Computed values

gaseous AlH3(OMe2)⁺, doublet, cation of: (dimethyl ether)trihydridoaluminium by ωB97X-D3(BJ) -> highest Hirshfeld spin population on one terminal hydrogen atom bound to the central aluminum 0.34, Hirshfeld spin population on the dimethyl ether ligand 0.02
gaseous AlH3(thf)⁺, doublet, cation of: trihydrido(tetrahydrofuran)aluminium by ωB97X-D3(BJ) -> highest Hirshfeld spin population on one terminal hydrogen atom bound to the central aluminum 0.34, Hirshfeld spin population on the tetrahydrofuran ligand 0.02
gaseous AlH3(OH2)⁺, doublet, cation of: aquatrihydridoaluminium by ωB97X-D3(BJ) -> highest Hirshfeld spin population on one terminal hydrogen atom bound to the central aluminum 0.34, Hirshfeld spin population on the aqua ligand 0.02
gaseous AlH3(SMe2)⁺, doublet, cation of: (dimethyl sulfide)trihydridoaluminium by ωB97X-D3(BJ) -> highest Hirshfeld spin population on one terminal hydrogen atom bound to the central aluminum 0.32, Hirshfeld spin population on the dimethyl sulfide ligand 0.03